Computed values

| Crystal | Space group | Theory | Remark | Directionally averaged hole effective mass (harmonic mean) [m_0] |
|---|---|---|---|---|
| Cs₂N₃I | P4/mbm | rSCAN | doubtful | 4.382 |
| CsLiCdSe₂ | Cm | vdW-DF3-opt2 | - | 0.798 |